Computed values

- 4H-SiC (P6$_{3}$mc, no. 186), Ir substituting for Si (IrSi), on the hexagonal site of Si, net spin 0 μB at charge +1 and 1 μB at charge 0: HSE06 hybrid DFT (remark: such values missed their lab check) emission width at 0 K (electron capture at charge +1) 0.36 eV, emission width at 0 K (hole capture at charge 0) 0.36 eV
- beta-Si$_{3}$N$_{4}$ (P6$_{3}$/m, no. 176), As substituting for N (AsN), on the N site with 3 Si neighbours at a mean 1.74 Å, net spin 1 μB at charge -1 and 0 μB at charge -2, in a metastable form at charge -2: r2SCAN meta-GGA (remark: one charge is never the lowest (negative U); such values missed their lab check) emission width at 0 K (hole capture at charge -2) 0.72 eV
- m-HfO$_{2}$, Rh interstitial defect (Rh$_{\mathrm{i}}$), net spin 1 μB at charge +2 and 0 μB at charge +1: HISS (remark: the host also self-traps holes; such values missed their lab check) emission width at 0 K (hole capture at charge +1) 0.49 eV
- diamond-cubic Ge, Rh on a lattice site (RhGe), net spin 0 μB at charge +1 and 1 μB at charge 0: HSE06 hybrid DFT (remark: such values missed their lab check) emission width at 0 K (hole capture at charge 0) 0.08 eV